crystal  system  functional  remark  result
a-InGaZnO₄ model prepared by cooling at 3 K/ps  O atom (neighbours Ga at 1.83 Å (which has 4 O), Ga at 1.93 Å (5 O), Zn at 2.04 Å (4 O)), defect-free, melt-quenched sample 4  HSE06 ΔSCF on r2SCAN geometries  not checked against measurements; a learned potential made the glass  O 1s core-level shift (CLS) from the mean O binding energy in the pristine film -0.27 eV
amorphous Al2O3 on amorphous In3GaZn2O8  O atom (bonded to 1 Al at 1.90 Å and 2 In at 2.00 to 2.10 Å; 2.8 Å from the defect's centre; 0.6 Å into the amorphous In3GaZn2O8 from the interface) at an O vacancy with added F (charge +1; 2.6 Å into the amorphous In3GaZn2O8 from the interface) in a stack  HSE06 ΔSCF  atoms' shifts narrowly missed their lab check; one small model of the interface  XPS binding-energy shift of O 1s from the same atom's defect-free value 0.70 eV
Ga₂O₃ with an amorphous structure  O atom (neighbours Ga at 1.83 Å (which has 4 O), Ga at 1.86 Å (4 O), Ga at 1.96 Å (6 O); 3.93 Å from the defect) at an O vacancy holding one H (charge -1; as H on metal; the missing O was bonded to 4 Ga; nearest metals Ga at 1.2 Å, Ga at 1.5 Å, Ga at 3.2 Å, Ga at 3.4 Å and Ga at 3.4 Å)  HSE06 ΔSCF on r2SCAN geometries  not checked against measurements; a learned potential made the glass; metals trap two of the electrons, and in HSE06 such forms are almost never as stable as charge +1; without the cell's charged background, about 0.2 eV higher per unit of positive charge  O 1s core-level shift (CLS) from the mean O binding energy in the pristine film -0.57 eV
Ir(111)-(2×2) with 0.25 ML of O in fcc sites  O atom (bonded to H and C; donating an H bond to O) of intact adsorbed HCOOH, coverage 0.98 × 10¹⁴ cm⁻²  PBEsol ΔSCF on r2SCAN+rVV10 geometries  not checked against measurements  O 1s CLS with the bare substrate's work function added, vs. gaseous HCOOH (O site bonded to H and C) -1.88 eV